1. surface of dried amorphous SiO2, with exposed Si atoms under strain and 1.4 free OH per square nanometre, C atom (bonded to 2 H, O and C) of intact adsorbed BuOH, surface coverage 0.69 nm⁻²: HSE06 ΔSCF on r2SCAN+rVV10 geometries (remark: not checked against measurements; one small patch, and a learned potential made the glass; the surface is metastable, as it has a lower form) core-level C 1s binding-energy shift (relative to C bonded to 2 H, O and C in gaseous BuOH) 1.20 eV
2. pristine (001) facet of m-HfO2, C atom (bonded to O and 2 C, and to O of the surface) of intact adsorbed acetylacetone (enol), surface coverage 0.95 nm⁻²: HSE06 ΔSCF on r2SCAN+rVV10 geometries (remark: not checked against measurements; the surface is metastable, as it has a lower form; at best metastable, as a reacted form is lower; a bond of the surface opens) ΔEb(C 1s) relative to the C site in an isolated Hacac molecule bonded to O and 2 C (non-H neighbors at 1.25, 1.43 and 1.50 Å) 0.66 eV